First-principles data

| Formula | Symmetry | System | Theory | Result | experiment |
|---|---|---|---|---|---|
| trigonal WTaAl10 | P312, no. 149 | - | SevenNet-l3i5 (machine-learned potential) | shear modulus (Hill average) 39.06 GPa; Young's modulus (Hill average) 106.2 GPa; elastic constant C11 173.0 GPa; elastic constant C12 111.7 GPa; elastic constant C13 93.35 GPa; elastic constant C33 190.3 GPa | - |
| cubic NaSn3 | Pm-3m, no. 221 | - | AM05 | shear modulus (Hill average) 11.90 GPa; Young's modulus (Hill average) 32.44 GPa; elastic constant C11 51.64 GPa; elastic constant C12 33.14 GPa; elastic constant C44 14.10 GPa; Poisson's ratio (Hill average) 0.362 | - |
| ZnO | Fm-3m | on the lattice of NiO | PBEsol | shear modulus (Hill average) 95.10 GPa; Young's modulus (Hill average) 258.5 GPa; elastic constant C11 470.7 GPa; elastic constant C12 223.8 GPa; elastic constant C44 79.81 GPa | unstrained ZnO (P63mc): shear modulus 44.3 GPa, Young's modulus 129 GPa (approximate, value used for microwire) |
| monoclinic Ga2AlBSb4 | Pm, no. 6 | - | MACE-MPA-0 (machine-learned potential) | shear modulus (Hill average) 26.18 GPa; Young's modulus (Hill average) 68.22 GPa | - |
| orthorhombic In3Al3AsSb5 | Pmm2, no. 25 | - | MACE-MPA-0+D3(BJ) (machine-learned potential) | shear modulus (Hill average) 21.08 GPa; Young's modulus (Hill average) 55.94 GPa; Poisson's ratio (Hill average) 0.327; Vickers hardness (empirical estimate) 3.183 GPa; longitudinal speed of sound in a polycrystal 4.036 km/s; transverse speed of sound in a polycrystal 2.048 km/s | - |
| trigonal VTaNbC3 | P3m1, no. 156 | - | MACE-MPA-0 (machine-learned potential) | shear modulus (Hill average) 189.3 GPa; Young's modulus (Hill average) 473.6 GPa; elastic constant C11 565.1 GPa; elastic constant C12 178.9 GPa; elastic constant C13 215.7 GPa; elastic constant C33 502.2 GPa | - |
| trigonal Sn6S5Se | P-3m1, no. 164 | - | LDA | shear modulus (Hill average) 36.69 GPa; Young's modulus (Hill average) 92.37 GPa; elastic constant C11 111.2 GPa; elastic constant C12 32.02 GPa; elastic constant C13 48.78 GPa; elastic constant C33 92.72 GPa | - |
| cubic TlBr | Fm-3m, no. 225 | fixed TlI cell | PBEsol | shear modulus (Hill average) 5.53 GPa; Young's modulus (Hill average) 13.81 GPa; elastic constant C11 18.70 GPa; elastic constant C12 4.44 GPa; elastic constant C44 4.66 GPa | unstrained TlBr (Pm-3m): shear modulus 8.9 GPa, Young's modulus 24 GPa |